ordered Mg₀.₅Zn₀.₅MoN₂ (space group P3̄m1), neutral vacancy on the Mo sublattice, 32-site supercell; PBEsol+DMFT; largest lasting moment of a d shell in the paramagnet 0.182 μB; largest instantaneous moment of a d shell 1.663 μB
Ca₂MgNi₂ (space group Immm), (100) face, 6.2 Å thin film; WC; surface energy 1.3 J/m²
Ca₂PtAs₂ (space group C2/m); PET-OMat-S (machine-learned potential); lowest optical phonon at the zone centre (negative if imaginary) 45.85 cm⁻¹
Mg2SiO4 (space group I41/amd), Nb substituting for Mg, 1 in 8; MS-PBEl; net spin moment of the cell 3 μB; largest spin moment on one atom 2.024 μB
SrCa₈Pd₆ (space group R3̄), (0001) face, 12.0 Å thin film; DFT (r2SCAN); density of states within about 0.2 eV of the Fermi level 0.468 states/eV per atom
Ga₂SiSe (space group I4̄2d), S-on-Se substitution, substituted fraction x = 1/16; hybrid DFT (HSE06); theoretical widest gap near the Fermi level 1.797 eV; theoretical gap between filled and empty levels 1.797 eV
KTcO₃ (space group P2₁/m), (001) face, 19.6 Å thin film; DFT-PBEsol; surface energy 0.1 J/m²
MgNi4Ga3 (space group R-3m); DFT (r2SCAN); density of states within about 0.2 eV of the Fermi level 0.423 states/eV per atom
AgGaTe₂ (space group P4̄m2), Pb-on-Ag substitution, substituted fraction x = 1/8; r2SCAN+SOC (remark: doubtful: it includes the strain energy of another functional's geometry); substitution energy 1.0 eV
Pd2Au3Sn2 (space group C2/m), (100) surface, 13.8 Å film; r2SCAN+SOC (remark: doubtful: it includes the strain energy of another functional's geometry); surface energy 0.9 J/m²
BaSrCu₃O₅ (space group Amm2); DFT-PBEsol; density of states within about 0.4 eV of the Fermi level 0.277 states/eV per atom; energy of mixing from Sr2Cu3O5 and Ba2Cu3O5 in the Cmmm structure 14.55 meV/atom
CdHg₂Se₂Te (space group Cmc2₁), (100) face, 13.2 Å thin film; HISS; electron affinity 4.4 eV
V₂Pd₃ (space group Cmcm), (110) face, 8.9 Å thin film; rev-vdW-DF2; density of states within about 0.2 eV of the Fermi level 1.378 states/eV per atom
Sr3Mg2Au4Ga2 (space group P-3m1), neutral Sr vacancy (next to 6 Au and 6 Ga), 44-atom cell, from the pure elements; SCAN+rVV10 (remark: doubtful: it includes the strain energy of another functional's geometry); formation energy 3.6 eV
SrLa₂Ag (space group P4mm), Ba-on-Sr substitution, substituted fraction x = 1/8; PET-OMAD-S (machine-learned potential) (remark: doubtful: it relaxed to a cell whose proportions differ from the given one's by over 8%); substitution energy 0.1 eV
ordered InSn₀.₅Ge₀.₅Te₂ (space group P2/m), Sb-on-Ge substitution, substituted fraction x = 1/4; DFT-PBEsol; substitution energy 0.0 eV
Au₄Ag₃Al (space group P4/mmm), (110) face, 8.4 Å thin film; EAM (force field); surface energy 1.0 J/m²
In₆AlAs₄Sb₃ (space group R3m), neutral vacancy on the In sublattice (site 1 of 6), 42-site supercell; DFT (LDA) (remark: doubtful: the moment doesn't fit the electron count, so bands are partly filled on this k-mesh); net spin moment of the cell 0.555 μB; largest spin moment on one atom 0.210 μB
Ir₄Ni (space group R3̄m), (0001) face, 10.7 Å thin film; MACE-MPA-0 (machine-learned potential); surface energy 2.6 J/m²
PtAg (space group P3̄m1), (0001) face, 9.5 Å thin film; DFT-PBEsol; work function 4.9 eV
Cr3Rh4 (space group I4/mmm); DFT (LDA); density of states within about 0.2 eV of the Fermi level 0.986 states/eV per atom
HfB₂, (101̄1) thin film, thickness ≈ 15 Å; N12; density of states within about 0.2 eV of the Fermi level 0.185 states/eV per atom
BaSrCdAs₂ (space group Cmc2₁), (110) face, 8.7 Å thin film; DFT (r2SCAN); surface energy 0.8 J/m²
TiNiP (space group Pnma), Al substituting for Ni, 1 in 8; DFT-PBEsol; density of states within about 0.4 eV of the Fermi level 0.606 states/eV per atom